Computed values

ordered ZnS$_{0.5}$Se$_{0.5}$ in P$\bar{4}$m2, biaxially strained by +1.5% in the (001) plane; PBE0@PBE; calculated minimum direct band gap 3.434 eV